Sc(SO4)Cl (P4/nmm) was studied in HSE06, where its computed least direct gap equals 6.13 eV and its computed band gap with spin-orbit coupling equals 5.84 eV.